Computed values

Formula & Symmetry & Case & Functional & Remark & Result \\
\hline
SiO2 on InGaZnO4 (both amorphous, model 2) & - & Zn atom (bonded to 4 O at 1.93 to 2.15 Å; 3.7 Å from the defect's centre; 1.1 Å into the amorphous InGaZnO4 from the interface) at an O vacancy with added H (charge +3; 2.4 Å into the amorphous InGaZnO4 from the interface) in a stack & DFT-HSE06 & one small model of the interface; includes a wider rearrangement of the stack; an unsure alignment; atoms move off their sites; the passivant doesn't stay bonded at the defect & q_Zn (IAO, ground state) 1.53 e \\
the aqueous cleavage of the Si-N bond of Si(OSiH3)3-NHSiH3 (a cluster model of silicon oxynitride) by water (helped by NH3) & - & 3 further explicit waters, etchant at 1 mol/L, associative path & r2SCAN-D4/SMD//B3LYP-D4 & this method missed its lab check & TS4 Gibbs energy ΔG referenced to the separate reactants at 25 °C (Si–N bond rupture) 26.7 kJ/mol; relative Gibbs energy of the post-reaction complex (25 °C, separated reactants as zero) -14.3 kJ/mol \\
amorphous In-Ga oxide (In:Ga = 1:1) & - & H atom (neighbours Ga at 1.59 Å (which has 4 O), In at 2.01 Å (5 O); nearest O at 2.37 and 2.54 Å) at an O vacancy with one H 3.2 Å away (charge -1; as H on metal; the missing O was bonded to 3 In and 1 Ga; the metals nearest to the vacant site are Ga at 1.7 Å, In at 1.8 Å, In at 2.5 Å, Ga at 3.6 Å and Ga at 3.7 Å) & HSE06 on r2SCAN geometries & such values missed their lab check, which had only other elements; a learned potential made the glass; metals trap two of the electrons, and in HSE06 such forms are almost never as stable as charge +1 & electric quadrupole coupling constant C_Q of the ²H nucleus 0.076 MHz; EFG tensor asymmetry 0.16 \\
amorphous phase of Hf2Si2O5N2 & - & reaction Si-O + HBr → Si-Br + H-O of one molecule with one Si-O bond, for one 1.64 Å Si–O bond chosen for its low-energy transition state, attacked Si coordinated by 4 O, leaving O by 2 Si, Si–O–Si angle 135° & PBE0-D3(BJ) on r2SCAN+rVV10 geometries & the same calculation in r2SCAN+rVV10 missed its lab check on reaction energies; a learned potential made the glass; other bonds change too; the search is unsure in glasses with a metal; the molecule splits at another bond first & overall reaction energy from the free gas molecule and guest-free glass to the product (negative if downhill) 0.89 eV \\
TaB2 & P6/mmm & Pt migration by the vacancy mechanism, on Ta's site, paired with a vacancy of Ta & optB86b-vdW on r2SCAN geometries & not checked against measurements & binding energy of the solute–vacancy pair (positive values mean binding) 0.51 eV \\
tin adatom on tungsten (100) & - & - & transition-state theory on PBEsol with r2SCAN+rVV10's prefactor & the same calculation in r2SCAN+rVV10 missed its lab check on barriers & surface-diffusion hop rate per path, second-lowest-barrier direction, 25 °C 1.1e-13 s⁻¹; surface-diffusion hop rate per path, second-lowest-barrier direction, 100 °C 1.5e-08 s⁻¹; surface-diffusion hop rate per path, second-lowest-barrier direction, 250 °C 0.011 s⁻¹; surface-diffusion hop rate per path, second-lowest-barrier direction, 400 °C 19 s⁻¹ \\
Mn on free-standing 1L h-BN with a V_B under +4% biaxial strain (tensile) & - & - & rev-vdW-DF2 on r2SCAN+rVV10 geometries & the same calculation in r2SCAN+rVV10 missed its lab check & adsorption energy at the most stable site, relative to the isolated atom (positive = bound) 8.62 eV; ETS (through-sheet penetration, free atom = 0) -8.38 eV; energy of the lowest-energy site referenced to the adatom on the pristine sheet -8.46 eV; ETS for penetration vs. adatom on the pristine sheet -8.22 eV \\
diamond cubic silicon & Fd-3m, cubic & magnesium interstitial, charge +1, spin 1/2, about Td symmetry, nucleus: Si with 4 Si at 2.36 to 2.43 Å and 1 Mg at 2.78 Å, 2.78 Å from the atom with the most spin, mean of 6 alike & DD-PBE0 on HSE06 geometries & probably depends on the cell's size; sensitive to the k-mesh & spin density integrated over the atom's Voronoi cell 0.009 electrons \\
alpha-cobalt & - & V(Co)-mediated Ga(Co) diffusion, path: the lowest for long-range travel & DFT-PBEsol & a rival form or path lies close; the same calculation in RPBE missed its lab check & migration volume ΔVm = ∂Em/∂P 1.4 Å^3; rate of change of the diffusion barrier with equibiaxial tensile strain in the (001) plane -54 meV/%; (∂Em/∂ε)_min over orientations, uniaxial stress along [100], tension positive -45 meV/%; maximum strain derivative of the migration barrier over orientations, uniaxial stress along [100] (tensile strain positive) 36 meV/% \\
otherwise Cl-covered Ge(001)-2×1 & - & reaction C2H4(g) → C2H4* (addition to dangling bonds; one C atom bonds to each site) at the two atoms of one dimer (bare Ge and bare Ge), 2.56 nm² cell & rev-vdW-DF2//r2SCAN+rVV10 & r2SCAN+rVV10 missed its lab check on barriers & transition-state energy relative to the adsorbed state 0.32 eV; TS energy vs. separated reactants -0.64 eV; energy barrier of the reverse step 0.68 eV \\
polar orthorhombic Hf0.5Zr0.5O2(111) thin film (space group Pca2_1) with platinum (111) top and bottom electrodes shorted together & - & film thickness 10 cation planes, chemically ordered alloy, face-centered cubic platinum strained in-plane to match the film, atomically sharp interfaces, single-domain state, P measured from cubic fluorite & PBEsol on r2SCAN+rVV10 geometries & the same calculation in HSE06 missed its lab check; an electrode reconstructed & electron barrier height for polarization directed away from the interface 2.12 eV; electron Schottky barrier height with polarization pointing toward the interface 2.10 eV; Φp (P pointing away from the interface) 1.90 eV; Schottky barrier for holes ΦBp (P toward the contact) 1.92 eV \\
ordered Mg0.75Cd0.25Te & P-43m, cubic & potassium replacing cadmium, ordered alloy & r2SCAN+rVV10 & - & Bader charge of the K atom in charge state -1 0.77 e \\
zircon-type hafnium silicate & - & aluminum replacing silicon next to silicon on the hafnium site, charge 0, spin 1/2, about C1 symmetry, nucleus: O with 1 Si at 1.63 Å and 2 Hf at 2.13 to 2.24 Å, 4.92 Å from the atom with the most spin & DD-PBE0 on HSE06 geometries & a lower, rearranged state exists & isotropic hyperfine interaction with the oxygen-17 nucleus -3.46 MHz; axial component of the ¹⁷O hyperfine tensor, (A∥ − A_iso)/2 -2.84 MHz; spin density integrated over the atom's Voronoi cell 0.015 electrons \\
a Si dangling bond (backed by three O) near the interface of SiO2 on Si(001) (model 2) & - & 2.6 Å into the amorphous SiO2 from interface 1, total charge 0, reaction: Si• + H2S → Si-SH + H & r2SCAN+rVV10 & one path at one site in one model; the bonds that change differ from those named; the released atom ends up bonded, not free; not checked against measurements & ETS − EFS 1.18 eV \\
clean Cu(100) surface & - & surface Cu atom (bonded to 8 Cu, and to 2 C of the adsorbate; level with the adsorbate-free surface's top heavy atom; one of 2 alike) beside intact adsorbed aniline, θ = 0.99 nm⁻² & r2SCAN+rVV10 & - & d_min(Cu–Cu) 2.45 Å; d_max(Cu–Cu) 2.67 Å; d_min(Cu_surf–C_ads) 2.24 Å; d_max(Cu–C) to the adsorbate 2.44 Å \\
clean GaP(110) & - & reaction As (adatom) + P (top layer) → As (top layer) + P (adatom) (an adatom's exchange into the top layer), 1.25 nm² cell & transition-state theory on HSE06-D3(BJ)//r2SCAN+rVV10 & not checked against measurements & log10 k (k in s⁻¹) at 400 °C 6.0; log10 k (k in s⁻¹) at 550 °C 7.3; log10 k (k in s⁻¹) at 700 °C 8.1 \\
elementary step Co(PF3)4* → Co(PF3)3* + PF3* on CoSi2(110) with mixed Co/Si termination & - & - & r2SCAN+rVV10//rev-vdW-DF2 & this method puts whole depositions too far uphill & reaction energy for separately adsorbed reactants and products -3.31 eV \\
Si2N2O & Cmc21 & Cr on Si's site, charge -2, spin 2, about C1 symmetry, nucleus: O with 1 Si at 1.58 Å and 1 Cr at 1.90 Å, 1.9 Å from the atom with the most spin & DFT-HSE06 & - & ¹⁷O HFC principal value Aii (lowest in magnitude) -0.41 MHz; intermediate-magnitude principal value of the ¹⁷O hyperfine tensor 0.57 MHz; ¹⁷O HFC principal value Aii (greatest in magnitude) 4.34 MHz; core-polarisation term of the isotropic ¹⁷O HFCC 0.98 MHz \\
single H atom on NiAl(110) (Al/Ni termination) with 6.4 preadsorbed NH per nm² & - & 0.94 nm² of surface per periodic cell & RPBE//rev-vdW-DF2 & the same calculation in rev-vdW-DF2 missed its lab check on clean surfaces & formation energy with H2(g) as the reference state -0.24 eV; coverage-induced change in adsorption energy from the clean surface (positive if weaker) -0.07 eV \\
gas-phase decomplexation of pyridine from Mo(CO)4(py) & - & py: pyridine & PBE0-D3(BJ)//ωB97X-D3(BJ) & not checked against measurements & D_0 1.46 eV \\
fcc platinum & - & V(Pt)-mediated Ni(Pt) diffusion, path: the lowest for long-range travel & DFT-PBEsol & - & diffusion barrier 1.25 eV \\
an extra Y atom in amorphous LaAlO3 & - & Fermi level at mid-gap & r2SCAN+rVV10 on r2SCAN geometries & not checked against measurements; a learned potential made the glass & energetically favored charge state 3 e \\
the reaction cyclo[CH(SiH3)CHCHCHCH]* → (Cp)* + SiH3* on Ni/Si-terminated NiSi(010) (axes b < a < c) & - & - & harmonic transition-state theory on RPBE//rev-vdW-DF2 & a pose with a barely broken bond is lower & 300 °C reverse rate constant per site at unit coverages, log10(k/s⁻¹) 0.7 \\
monoclinic HfO2 & P21/c & Sc on Hf's site next to W on Hf's site, charge +2, spin 1/2, about C1 symmetry, nucleus: O with 3 Hf at 2.03 to 2.16 Å, 2.75 Å from the atom with the most spin & r2SCAN on HSE06 geometries & in a test radical the isotropic part was over 25% off the all-electron value & isotropic hyperfine interaction with the oxygen-17 nucleus -13.1 MHz; axial component of the ¹⁷O hyperfine tensor, (A∥ − A_iso)/2 -13.5 MHz \\